## wurtzite zinc(II) selenide, (11-20) slab, 7.9 Å thick film
DFT-PBEsol results
E_surf: 0.36 J/m²
experiment: ZnSe (F-43m): surface energy 0.6 J/m² ((110) face, fracture energy, fracture experiments)

## tetragonal chromium mononitride (space group I4/mmm), substitutional O impurity at the N site (O_N), site fraction 1/16
HSEsol results
M_tot per cell: 0.213 μB
maximum site-projected spin moment: 2.430 μB

## LaYGeI2 (space group R3m)
MACE-MPA-0+D3(BJ) (machine-learned potential) results
volume per atom: 33.9 Å³/atom

## ZB gallium(III) arsenide, neutral Ga-on-As antisite (Ga_As), supercell of 32 atoms, under gallium-rich conditions
DFT-r2SCAN results
remark: doubtful
energy of formation: 1.51 eV

## monoclinic Hf1 Pt2 S4 Se1 Te1 (space group Cm)
PBE+D3(BJ) results
remark: doubtful
DOS within ~0.4 eV of E_F: 0.197 states/eV per atom

## trigonal As1 In2 P1 (space group P3m1), (11-20) slab, 6.3 Å thick film
DFT-PBEsol results
E_surf: 0.59 J/m²

## trigonal C1 Ga2 S1 (space group P3m1), substitutional Cd impurity at the Ga site (Cd_Ga) (3-fold site), 5.56% Cd-doped, at a (0001) biaxial strain of +2% (ordered structure's axes)
DFT-PBE results
unit-cell edge length a: 3.607 Å
lattice constant c: 6.236 Å
average nearest-neighbor distance at the 3-coordinate dopant site: 2.289 Å
volume change per atom: 0.758 %

## orthorhombic Au1 Pt1 Sn8 (space group C222), (100) slab, 9.7 Å thick film
WC results
remark: doubtful: the cells may differ in a second way, such as a distortion that only some of them made, so their differences needn't come from the stated change
DOS within ~0.2 eV of E_F: 0.508 states/eV per atom

## LaLu5ScAlO12 (space group Cm)
MACE-MPA-0+D3(BJ) (machine-learned potential) results
G_Hill: 51.74 GPa
E_VRH: 138.0 GPa
highest Γ-point phonon frequency of the simulation cell: 697.4 cm^-1
isotropic Poisson ratio (VRH): 0.334
longitudinal wave speed c_L in a polycrystal: 5.045 km/s
polycrystalline shear wave velocity: 2.521 km/s

## orthorhombic Al1 As1 Ga1 Sb1 (space group Pmm2), substitutional Pb impurity at the Ga site (Pb_Ga), site fraction 1/8
revPBE+D3(BJ) results
remark: doubtful: it includes the strain energy of another functional's geometry
substitution energy: 1.24 eV

## rhombohedral Hf1 Li2 O6 W1 (space group R3)
HSEsol results
computed electronic band gap: 4.25 eV

## tetragonal Ca1 F4 Mg1 (space group I4₁md), substitutional Cu impurity at the Ca site (Cu_Ca), site fraction 1/4
DFT-r2SCAN results
M_tot per cell: 1 μB
maximum site-projected spin moment: 0.794 μB